First-principles data

Crystal, Symmetry, Case, Method, Remark, Net spin moment of the cell [μB], Largest spin moment on one atom [μB]
zinc-blende BeSe, F-43m, "neutral Li interstitial (Li_i), 32-atom supercell", PBE0, doubtful, 0.250, 0.007
cadmium mercury selenide CdHg2Se3, P3m1, "neutral Hg vacancy (V_Hg) (site 1 of 2), 24-atom supercell", LAK, "doubtful: the moment doesn't fit the electron count, so bands are partly filled on this k-mesh", 0.910, 0.092